DFT results

DFT-r2SCAN gives a neutral Bi-on-Fe antisite in rhombohedral BiFeO3 (space group R3c) (30-atom cell, from the pure elements) a defect formation enthalpy ΔHf of 3.27 eV. r2SCAN+rVV10 gives a two-dimensional (2D) nanosheet of rhombohedral BiSbTe₃ (space group R3m) (number of layers: 1) (remark: doubtful) an ionization energy of 5.31 eV. DFT-PBEsol predicts that CsCl-type ruthenium aluminide (1 1 0) (film thickness 8.4 Å) has a mean nearest-neighbour (NN) spacing of 2.564 angstrom, a vertical distance between the film's topmost and bottommost nuclei of 6.276 angstrom and a shortest interatomic distance of 2.560 angstrom. LAK predicts that half-Heusler TiCoSb (space group F-43m) has a calculated lowest direct bandgap of 2.018 eV.